Calculated properties

## α-AlF3(01-12), five-coordinated site, reaction Al* + 3 F* + DME(g) → Al vacancy + AlF3(DME)(g) (DME = 1,2-dimethoxyethane) at a top Al atom (originally bonded to 5 F), 1.92 nm² cell
RPBE//r²SCAN+rVV10 results
remark: not checked against measurements
net reaction energy per atom removed: 2.33 eV

## NiF2(110), reaction Ni* + 2 F* + SiI4(g) → Ni vacancy + NiFI(g) + SiFI3(g) at a top Ni atom (originally bonded to 5 F), 1.20 nm² cell
RPBE//r²SCAN+rVV10 results
remark: r2SCAN+rVV10 missed its lab check on which materials etch
net reaction energy per atom removed: 1.41 eV

## CuCl(110), reaction Cu* + Cl* + 2 PEt3(g) → Cu vacancy + CuCl(PEt3)2(g) at a top Cu atom (originally bonded to 3 Cl), 1.60 nm² cell
HSE06-D3(BJ)//r²SCAN+rVV10 results
remark: not checked against measurements; the whole slab distorted, so it may not be the real surface
net reaction energy per atom removed: -0.44 eV

## fluorine-terminated m-ZrO2(-111) with a F surface density of 18.0 nm⁻², reaction Zr* + 4 F* + 2 HNMe2(g) → Zr vacancy + ZrF2(NMe2)2(g) + 2 HF(g) at a top Zr atom (originally bonded to 6 F; already out on the surface, 6.4 Å from its lattice site), in a rebuilt form of the surface, 1.33 nm² cell
rev-vdW-DF2//r²SCAN+rVV10 results
remark: r2SCAN+rVV10 missed its lab check on which materials etch; the surface has many rebuilt forms, and lower ones may exist; the surface is metastable, as it has a lower form
net reaction energy per atom removed: 4.23 eV

## β-ZrF4(100) slab with one ZrF4 unit added, reaction Zr* + 4 F* + 2 HCOOH(g) → ZrF2(HCOO)2(g) + 2 HF(g) at the added Zr atom (originally bonded to 6 F), 1.54 nm² cell
ωB97M-V//r²SCAN+rVV10 results
remark: r2SCAN+rVV10 missed its lab check on which materials etch
net reaction energy per atom removed: 2.38 eV

## β-ZrF4(100) slab with one ZrF4 unit added, reaction Zr* + 4 F* + H2O(g) → ZrF3(OH)(g) + HF(g) at the added Zr atom (originally bonded to 6 F), 1.54 nm² cell
rev-vdW-DF2//r²SCAN+rVV10 results
remark: r2SCAN+rVV10 missed its lab check on which materials etch
net reaction energy per atom removed: 1.84 eV

## crystalline SnF4 (I4/mmm), etch reaction SnF4(s) + DME(g) → SnF4(DME)(g) (DME = 1,2-dimethoxyethane)
HSE06-D3(BJ)//r²SCAN+rVV10 results
remark: only r2SCAN+rVV10 has a lab check's verdict
net reaction energy per atom removed: 0.38 eV